First-principles data

crystal, space group, method, p-type doping limit above the valence-band top [eV], n-type doping limit below the conduction-band bottom [eV]
CsNdTe2, "R-3m, no. 166", "the study of doping limits (r2SCAN, against HSE06's band edges)", -0.39, -0.89